VSeTe in P-6m2, -3.6% biaxial strain in the (0001) plane, other dimensions held | rev-vdW-DF2 | average DOS within approximately ±0.2 eV of the Fermi level: 0.768 states/eV per atom | DOS spin polarization near E_F: -20.28 % | largest atomic spin magnetic moment: 0.736 Bohr magnetons | strain energy: 24.22 meV per atom | mean in-plane stress (negative in compression): -4.952 GPa
LaAsP₂ in C2/m, #12, +1.5% biaxial strain parallel to (010) | PBE+D3(BJ) | average DOS within approximately ±0.2 eV of the Fermi level: 0.412 states/eV per atom
hcp Ru in P63/mmc, -2.4% biaxial strain in the (10-10) plane, other dimensions held | PBE | average DOS within approximately ±0.2 eV of the Fermi level: 0.757 states/eV per atom | avg. Fermi velocity v_F: 7.084 10⁵ m/s | strain energy: 41.76 meV per atom | mean in-plane stress (negative in compression): -21.38 GPa
TiTeSe in P3m1, #156 | LDA | average DOS within approximately ±0.2 eV of the Fermi level: 0.418 states/eV per atom | avg. Fermi velocity v_F: 3.570 10⁵ m/s
GeSn₂C₃ in P3m1, #156 | LDA | average DOS within approximately ±0.2 eV of the Fermi level: 0.241 states/eV per atom
K3CoF6 in Fm-3m, +3% biaxial strain in the (001) plane | PBEsol | average DOS within approximately ±0.2 eV of the Fermi level: 0.704 states/eV per atom | DOS spin polarization near E_F: -99.99 % | largest atomic spin magnetic moment: 3.102 Bohr magnetons | strain energy: 5.463 meV per atom | mean in-plane stress (negative in compression): 2.281 GPa
Pb₂ZrNbO₆ in Fm3̄m, #225, under +2.25% shear between [110] and [001] | PBE | average DOS within approximately ±0.2 eV of the Fermi level: 0.370 states/eV per atom | strain energy: 0.039 meV per atom | shear stress σ_s: 0.447 GPa
MnNiInSn in F4̄3m, #216 | MS2 | average DOS within approximately ±0.2 eV of the Fermi level: 0.437 states/eV per atom | avg. Fermi velocity v_F: 5.313 10⁵ m/s | DOS spin polarization near E_F: 36.35 % | largest atomic spin magnetic moment: 3.903 Bohr magnetons
RuCoAl₂ in P4/mmm, #123, under +6.75% shear between [110] and [001] | LAK | average DOS within approximately ±0.2 eV of the Fermi level: 0.423 states/eV per atom | avg. Fermi velocity v_F: 5.033 10⁵ m/s | strain energy: 24.70 meV per atom | shear stress σ_s: 9.248 GPa
LiFeP in P4/nmm, +3% uniaxial strain along [110] | TPSS | average DOS within approximately ±0.2 eV of the Fermi level: 0.495 states/eV per atom
LuTe in Fm3̄m, #225, in the unit cell of LuSe | r2SCAN+D4 | average DOS within approximately ±0.2 eV of the Fermi level: 0.393 states/eV per atom | avg. Fermi velocity v_F: 10.35 10⁵ m/s
Sr₂Zn₄TlIn in R3̄m, #166, in the unit cell of Sr₂Hg₄TlIn | LAK | average DOS within approximately ±0.2 eV of the Fermi level: 0.413 states/eV per atom
Li3Ag3Sn2 in R3m, +1% uniaxial strain along [1-100] | rSCAN | average DOS within approximately ±0.2 eV of the Fermi level: 0.245 states/eV per atom
Li₃Sb in P4/mmm, #123 | PBEsol+D3(BJ) | average DOS within approximately ±0.2 eV of the Fermi level: 0.457 states/eV per atom | avg. Fermi velocity v_F: 5.536 10⁵ m/s
Na₆ZnSn₂ in C2/m, #12, ε_biax = -2.4% in the (010) plane, all other strains zero | LDA | average DOS within approximately ±0.2 eV of the Fermi level: 0.094 states/eV per atom | strain energy: 4.963 meV per atom | mean in-plane stress (negative in compression): -1.401 GPa
CuZnO₂ in P3m1, #156 | r2SCAN | average DOS within approximately ±0.2 eV of the Fermi level: 0.637 states/eV per atom | avg. Fermi velocity v_F: 2.246 10⁵ m/s